Calculated properties

formula, symmetry, system, theory, remark, result
reaction Ru(acac)2(CO)2* → Ru(acac)2(CO)* + CO* on Al-terminated RuAl(100) precovered with 11.2 H per nm², -, "1.61 nm² cell, acac: acetylacetonate", r2SCAN+rVV10//rev-vdW-DF2, the same calculation in rev-vdW-DF2 missed its lab check on clean surfaces' barriers, Ea from the adsorbed reactant 1.19 eV
A-type lanthana, -, "hydrogen-silicon pair (H_i–Si_La), charge +2, C1 but nearly Cs symmetry, atom: the defect's Si, with 4 O as neighbours", DFT-r2SCAN, may depend on the cell's size and k-points, highest single-atom vibrational wavenumber with all other atoms frozen 659 cm^-1; middle principal Einstein frequency of the atom with the rest of the lattice held fixed 637 cm^-1; Einstein-oscillator wavenumber ν̃_E for one atom vibrating along its axis of smallest force constant in an otherwise rigid lattice 590 cm^-1
α-quartz SiO2, P3221, "Al on Si's site next to Sn on Si's site, charge +1, spin 1, about C1 symmetry, nucleus: Al with 4 O at 1.67 to 1.81 Å, part of the defect, 1.81 Å from the atom with the most spin", PBEsol on HSE06 geometries, "HSE06, which gave the structure, may spread the hole too far", ²⁷Al quadrupolar coupling constant -12.9 MHz; integrated spin magnetization in the atom's Voronoi volume -0.014 electrons
hafnon (hafnium orthosilicate), -, "yttrium-titanium pair (Y_Hf–Ti_Hf), charge 0, spin 1/2, about C1 symmetry, nucleus: O with 1 Si at 1.62 Å and 2 Hf at 2.20 to 2.26 Å, 4.53 Å from the atom with the most spin", PBEsol on HSE06 geometries, -, isotropic ¹⁷O hyperfine constant A_iso -1.21 MHz; electron–nuclear dipolar coupling constant T for ¹⁷O (A∥ = A_iso + 2T) -5.37 MHz; oxygen-17 quadrupole coupling constant (QCC) 3.34 MHz; integrated spin magnetization in the atom's Voronoi volume 0.032 electrons
β-gallium(III) oxide, "C2/m, #12", "magnesium-magnesium pair (Mg_Ga–Mg_Ga), charge +1, spin 3/2, on the Ga site with 6 O at a mean 2.00 Å and the Ga site with 6 O at a mean 2.00 Å, about C1 symmetry, nucleus: O with 3 Ga at 1.89 to 2.01 Å, 4.05 Å from the atom with the most spin", DFT-HSE06, -, ¹⁷O HFC principal value Aii (lowest in magnitude) -3.05 MHz; intermediate-magnitude principal value of the ¹⁷O hyperfine tensor -3.26 MHz; ¹⁷O A-tensor eigenvalue of largest magnitude -52.5 MHz; A_iso^core(¹⁷O) 14.2 MHz
amorphous Ga-Zn oxide (Ga:Zn = 1:2), -, "Zn atom (bonded to 4 O at 1.90 to 2.21 Å), defect-free, quenched sample 3", r2SCAN with semicore states, "such values missed their lab check; a learned potential made the glass; the sign means little, as η is near 1", QCC C_Q for Zn-67 -27.4 MHz
slab of GaN with Si3N4-covered polar faces, -, Si atom (bonded to 4 N at 1.70 to 1.78 Å; 3.4 Å from the defect's centre; 3.2 Å into the amorphous Si3N4 from the interface at the N face (000-1) of GaN) at an N vacancy (charge +1; 4.0 Å into the amorphous Si3N4 from the interface at the N face (000-1) of GaN) in a stack, PBEsol ΔSCF on HSE06 geometries, atoms' shifts narrowly missed their lab check; one small model of the interface; the frozen core made Si's shifts 12% too large in test molecules, Si 2p BE shift vs. the same atom without the defect 0.94 eV; initial-state Si 2p binding energy shift relative to the same atom in the defect-free structure 1.05 eV; final-state (screening) contribution to the Si 2p binding energy shift relative to the same atom in the defect-free structure -0.11 eV
gaseous hexacarbonylmolybdenum (Mo(CO)6), -, "O atom (bonded to C; one of 6 alike), isolated molecule", all-electron r2SCAN ΔSCF on r2SCAN+rVV10 geometries, "its lab check passed, but lacked some of these elements", O 1s binding energy shift relative to O bonded to 2 H in gas-phase H2O -0.13 eV
SiH2Cl2* → SiH2Cl* + Cl* on Si-terminated C54-TiSi2(111) with 15.4 F/nm² preadsorbed, -, simulation cell of 1.36 nm² in the surface plane, optB88-vdW//rev-vdW-DF2, the same calculation in rev-vdW-DF2 missed its lab check on clean surfaces' barriers; the layer has a lower arrangement that the search missed; the surface itself rearranges; counts from the reactant's rearranged layer; may include a further rebuilding of the surface, transition-state energy relative to the gas-phase reactant 1.16 eV
cubic boron nitride, -, "boron vacancy, spin-polarized, total moment 3 μB at charge state 0 and 2 μB at charge state -1", DD-r2SCAN, -, (0/-) level relative to the valence band maximum 2.65 eV; (0/-) level's depth below the conduction band minimum 4.02 eV
decomposition of adsorbed RuCl2(CO)3 to adsorbed RuCl2(CO)2 and adsorbed CO on Ru(0001) with 13.8 preadsorbed Al atoms per nm², -, simulation cell of 1.02 nm² in the surface plane, optB88-vdW//rev-vdW-DF2, "the same calculation in rev-vdW-DF2 missed its lab check on clean surfaces' barriers; the surface itself rearranges; only an estimate, as no saddle converged", "transition-state energy relative to the gas-phase reactant -2.36 eV; transition-state energy relative to that on the clean surface, both referenced to the gas phase 2.18 eV"
amorphous In-Ga-Zn oxide (In:Ga:Zn = 1:4:1), -, "O atom (bonded to 3 Ga; 3.79 Å from the defect) at an O vacancy holding two H (charge 0; as two H on metals; the missing O was bonded to 2 Ga and 1 Zn; nearest metals Ga at 1.8 Å, Ga at 2.4 Å, Zn at 2.6 Å, Ga at 3.0 Å and Ga at 3.6 Å)", DFT-r2SCAN, such values missed their lab check; a learned potential made the glass; includes a lasting rearrangement of the glass, ¹⁷O quadrupole coupling C_Q (eQV_zz/h) 5.29 MHz; quadrupole asymmetry parameter η 0.23
"Al2O3(0001) (α phase, bare surface)", -, "band of the antisymmetric C-H stretch of CH3 bonded to Si (mixed with the antisymmetric C-H stretch of CH3 bonded to N; 4 modes per cell) at the reacting site after the step SiMe2(NMe2)2 → SiMe2(NMe2)* + NMe2*, lateral cell size 1.4 nm²", r2SCAN+rVV10, "such values missed their lab check in r2SCAN+rVV10; other bonds also changed, which the equation doesn't show; the product may have lower forms", intensity-weighted average harmonic wavenumber 3087 cm^-1; anharmonic frequency (Morse estimate) 2959 cm^-1; harmonic frequency with H replaced by D 2282 cm^-1
glassy Zn2SiO4, -, "reaction Si-O + HCl → Si-Cl + H-O of one molecule with one Si-O bond, lowest value found among bonds of this type", r2SCAN+rVV10, this method missed its lab check on reaction energies; a learned potential made the glass; the search is unsure in glasses with a metal, ΔEr with respect to the isolated gas molecule and the empty glass host (exothermic if < 0) -0.48 eV
"Cl-covered Ir(100) at a coverage of 10.2 Cl atoms/nm², starting from the clean surface", -, "reaction HCl(g) → Cl(surface) + 1/2 H2(g), lateral cell area of 1.18 nm²", r2SCAN+rVV10, this method missed its lab check, average reaction energy from zero to this coverage -0.97 eV
second intermediate in the aqueous cleavage of the Ti-N bond of Ti(OOH)(OH)2-NHTi(OH)3 (a cluster model of titanium nitride in peroxide) by H2O2 (keeping its O-O bond), -, "3 further explicit waters, etchant at 1 mol/L, a path on which the metal first binds the new group; at this point: with the bond whole and a new group other than water on the metal", B3LYP-D4/C-PCM, -, Ti-N bond distance (bond to the leaving group) 2.206 angstrom